PBEsol predicts that Co4Pt5In (space group P4/mmm) has a ρ of 16.00 g/cc, a mean nearest-neighbour (NN) spacing of 2.632 angstrom, a cell length a of 2.732 angstrom, a unit-cell edge length c of 18.44 angstrom and a mean distance d$_{avg}$ of the 12 nearest atoms from the In site of 2.824 angstrom.
r2SCAN predicts that In2B2N3Sb (space group Imm2) has a ρ of 4.627 g/cc, a mean nearest-neighbour (NN) spacing of 1.665 angstrom, a cell length a of 3.660 angstrom, a b of 9.058 angstrom, a unit-cell edge length c of 8.985 angstrom and a mean distance d$_{avg}$ of the 2 nearest atoms from the Sb site of 2.323 angstrom.
PBEsol gives B2 MnNi (under uniaxial strain of -2% in the [001] direction) a ρ of 7.991 g/cc, a mean nearest-neighbour (NN) spacing of 2.485 angstrom, a shortest Mn–neighbor distance in the first coordination shell of 2.485 angstrom, a longest Mn bond length in the first coordination shell of 2.485 angstrom and a mean ε$_{trans}$ of 0.987 %.
r2SCAN predicts that MgAuSb (space group F-43m) (-1% biaxial strain in the (001) plane) has a ρ of 8.465 g/cc, a mean nearest-neighbour (NN) spacing of 2.796 angstrom, a shortest Au–neighbor distance in the first coordination shell of 2.796 angstrom, a longest Au bond length in the first coordination shell of 2.796 angstrom and an out-of-plane strain ε$_⊥$ for the (001) orientation of 1.275 %.
r2SCAN gives trigonal Al$_2$CrZr$_3$C$_2$ (space group P3m1, #156) a ρ of 5.212 g/cc, a mean nearest-neighbour (NN) spacing of 2.391 angstrom, a cell length a of 3.245 angstrom, a unit-cell edge length c of 14.10 angstrom and a mean distance d$_{avg}$ of the 3 nearest atoms from the Zr site of 2.284 angstrom.
r2SCAN predicts that monoclinic CdAuAgO$_2$ (space group C2/c, #15) has a ρ of 8.351 g/cc, a mean nearest-neighbour (NN) spacing of 2.069 angstrom, a cell length a of 8.520 angstrom, a b of 9.458 angstrom, a unit-cell edge length c of 6.075 angstrom and a cell angle beta (conventional cell) of 133.1 degrees.
r2SCAN predicts that trigonal PbFe$_5$ (space group P$\bar{3}$m1, #164) has a ρ of 9.705 g/cc, a mean nearest-neighbour (NN) spacing of 2.467 angstrom, a cell length a of 4.210 angstrom, a unit-cell edge length c of 5.422 angstrom and a mean distance d$_{avg}$ of the 8 nearest atoms from the Pb site of 2.716 angstrom.
r2SCAN predicts that tetragonal ScTlRb$_2$Cl$_6$ (space group P4/mmm, #123) has a ρ of 3.163 g/cc, a mean nearest-neighbour (NN) spacing of 2.796 angstrom, a cell length a of 5.489 angstrom, a unit-cell edge length c of 11.03 angstrom and a mean distance d$_{avg}$ of the 12 nearest atoms from the Rb site of 3.934 angstrom.
PBEsol gives rhombohedral SnMgO$_3$ (space group R32, #155) a ρ of 5.607 g/cc, a mean nearest-neighbour (NN) spacing of 2.046 angstrom, a cell length a of 5.256 angstrom, a unit-cell edge length c of 14.19 angstrom and a mean distance d$_{avg}$ of the 6 nearest atoms from the Mg site of 2.119 angstrom.
PBEsol predicts that Dy2O3 (space group P-3m1) has a ρ of 9.363 g/cc, a mean nearest-neighbour (NN) spacing of 2.262 angstrom, a cell length a of 3.647 angstrom, a unit-cell edge length c of 5.742 angstrom and a mean distance d$_{avg}$ of the 7 nearest atoms from the Dy site of 2.356 angstrom. In experiments on Dy2O3 (Ia-3), the density is 8.1 g/cm³ (X-ray density).
r2SCAN+D3(BJ) predicts that rhombohedral SnZnN$_2$ (space group R3m, #160) (space group Cm before optimization) has a ρ of 6.528 g/cc, a mean nearest-neighbour (NN) spacing of 2.037 angstrom, a cell length a of 3.380 angstrom, a unit-cell edge length c of 16.36 angstrom and a shortest Sn nearest-neighbor distance of 2.013 angstrom.
r2SCAN gives ordered SnZnSe0.25S0.25Te1.5 (space group P-1, no. 2) a ρ of 6.193 g/cc, a mean nearest-neighbour (NN) spacing of 2.764 angstrom, a cell length a of 7.381 angstrom, a b of 8.206 angstrom, a unit-cell edge length c of 8.491 angstrom and a mean distance d$_{avg}$ of the 6 nearest atoms from the Zn site of 2.969 angstrom.
HSE06 predicts that Li10GeP2S12 (space group P42mc) has a ρ of 2.020 g/cc, a mean nearest-neighbour (NN) spacing of 2.233 angstrom, a cell length a of 8.763 angstrom, a unit-cell edge length c of 12.61 angstrom and a mean distance d$_{avg}$ of the 4 nearest atoms from the Ge site of 2.223 angstrom. Experimentally, Li10GeP2S12 (P42/nmc) has a density of 2.1 g/cm³ (approximate value).
r2SCAN+D3(BJ) predicts that rhombohedral Al$_3$Se$_4$ (space group R$\bar{3}$m, #166) has a ρ of 4.500 g/cc, a mean nearest-neighbour (NN) spacing of 2.508 angstrom, a cell length a of 3.704 angstrom, a unit-cell edge length c of 36.98 angstrom and a mean distance d$_{avg}$ of the 6 nearest atoms from the Al site of 2.625 angstrom.
r2SCAN predicts that tetragonal RuSrBa$_2$S$_6$ (space group I4/m, #87) has a ρ of 4.366 g/cc, a mean nearest-neighbour (NN) spacing of 2.556 angstrom, a cell length a of 6.529 angstrom, a unit-cell edge length c of 11.70 angstrom and an average distance from the S site to the atoms in its nearest-neighbour shell of 2.345 angstrom.
r2SCAN gives rhombohedral MoV$_2$Si$_5$C$_8$ (space group R3m, #160) a ρ of 4.116 g/cc, a mean nearest-neighbour (NN) spacing of 1.904 angstrom, a cell length a of 3.092 angstrom, a unit-cell edge length c of 63.47 angstrom and a mean distance d$_{avg}$ of the 4 nearest atoms from the V site of 1.957 angstrom.